Calculated properties

Compound & System & Method & Remark & Quadrupole coupling C_Q of ¹⁷O [MHz] & Field-gradient asymmetry η \\
\hline
a-InGaZnO$_{4}$ at a low density of 5.53 g/cm³ & O atom (bonded to 2 In and 1 Zn; 2.84 Å from the defect) at an O vacancy holding one H (charge +1; as H on metal; the missing O was bonded to 1 In, 1 Ga and 2 Zn; nearest metals Ga at 1.9 Å, Zn at 2.0 Å, In at 2.3 Å, Zn at 2.6 Å and Ga at 3.5 Å) & r²SCAN & such values missed their lab check; a learned potential made the glass & 5.34 & 0.76 \\